Simulation summary

amorphous SiO2 slab bearing 4.1 OH per square nanometer of surface, band of the Si-H stretch of SiH bonded to Cl and two O (one mode per cell) at the reacting site after the step O-SiHCl2* + H2O → O-SiHCl(OH)* + HCl (earlier: SiHCl3 binds at O-H and loses Cl as HCl), cell covering 1.5 square nanometres by PBEsol (remark: not checked against measurements; one small patch, and a learned potential made the glass; the product may have lower forms) → integrated IR absorption intensity per cell, polarised along the surface normal 31 km/mol
bare silicon (001) surface with a 2×1 reconstruction, band of the Si-H stretch of SiH bonded to two Cl and Ge (one mode per cell) at the reacting site after the step SiH2Cl2(g) → SiHCl2* + H* (at the two atoms of one dimer (bare Si and bare Ge)), cell covering 2.4 square nanometres by PBEsol (remark: not checked against measurements; the product may have lower forms; rough, from few k-points) → IR intensity per cell summed over both in-plane directions 150 km/mol
hydrogen-terminated germanium (110) with one hydrogen atom on every surface atom, band of the Ge-H stretch of GeH bonded to three Ge (12 modes per cell), cell covering 1.4 square nanometres by rev-vdW-DF2 (remark: not checked against measurements) → integrated IR absorption intensity per cell, polarised along the surface normal 180 km/mol
hydroxylated (-111) face of monoclinic-phase HfO2 with singly coordinated OH at 2.3 nm⁻² and bridging OH at 2.3 nm⁻², band of the antisymmetric Hf-O stretch of O bonded to C and two Hf (mixed with the skeletal bend at Hf bonded to seven O; one mode per cell) at the reacting site after the step O-H* + Hf(OMe)4 → O-Hf(OMe)3* + MeOH, cell covering 1.3 square nanometres by r²SCAN+rVV10 (remark: not checked against measurements; the product may have lower forms; less sure, as it couples to atoms that were held) → integrated IR absorption intensity per cell, polarised along the surface normal 23 km/mol